DFT results

prereaction complex for gas-phase formation of Ta(CH3CH2O)Br4 and HBr from TaBr5 and CH3CH2OH by protonolysis, spin singlet by ωB97X-D3(BJ) -> H–Br distance (bond formed in the reaction) 2.55 Å, H–Br Mayer BO (bond made in the reaction) 0.03
the gas-phase silylation NbBr5 + SiH2Cl2 → Nb(SiHCl2)Br4 + HBr by ωB97X-D3(BJ) -> r(H–Br) for the bond formed in the second product 1.42 Å, MBO(H–Br) for the new bond in the second product 0.99
BBr(NH2)2 + NH3 → B(NH2)3 + HBr protolysis transition state in the gas phase, via the spin-singlet route by ωB97X-D3(BJ) -> interatomic distance R(H-Br) of the incipient bond 2.25 Å, MBO(H···Br) for the bond being formed 0.15
Ti(OH)3Br + H2O → Ti(OH)4 + HBr protolysis transition state in the gas phase, via the spin-singlet route by ωB97X-D3(BJ) -> interatomic distance R(H-Br) of the incipient bond 1.61 Å, MBO(H···Br) for the bond being formed 0.66
the reactant complex of the gas-phase protolysis ScBr3 + CH3CH2OH → Sc(CH3CH2O)Br2 + HBr, singlet by ωB97X-D3(BJ) -> H–Br distance (bond formed in the reaction) 3.06 Å, H–Br Mayer BO (bond made in the reaction) 0.00